{"compound": "trigonal Zr2TiSe6", "space_group": "P-3m1, no. 164", "method": "HSE06", "theoretical band gap [eV]": 0.7}
{"compound": "cubic NaB6", "space_group": "Pm-3m, no. 221", "method": "PBE", "energy of formation [eV/atom]": 0.0}
{"compound": "monoclinic NaSrCu2F7", "space_group": "C2/c, no. 15", "method": "r²SCAN", "largest atomic moment [μB]": 0.77, "magnetisation [T]": 0.00, "lead of parallel spins over the best other order [meV per magnetic atom]": -9}
{"compound": "NiS4", "space_group": "P2/m", "system": "double counting: fixed, kelvin: 600", "method": "PBEsol+DMFT at 600 K with a fixed double counting", "magnetic ions' share of the states at the poorer edge of the gap by DMFT, taken as 0 if there is no gap or a wide band sets it [%]": 0.0}
{"compound": "RbBeF3", "space_group": "Pm-3m", "method": "r2SCAN0", "net moment [μB/atom]": 0.0}
{"compound": "hexagonal Ca4Cu3Zn2P5", "space_group": "P63/mmc, no. 194", "method": "r²SCAN", "shear modulus [GPa]": 55, "Young's modulus [GPa]": 134}
{"compound": "Ge3O4F4", "space_group": "P21/c", "method": "r2SCAN+rVV10", "density [g/cm³]": 5.31, "energy above competing phases [meV/atom]": 7, "cohesive energy [eV/atom]": 4.67}
{"compound": "tetragonal CsSn2Br4Cl", "space_group": "I4/mcm, no. 140", "method": "r2SCAN+rVV10", "density [g/cm³]": 4.62, "energy above competing phases [meV/atom]": 1, "cohesive energy [eV/atom]": 3.12}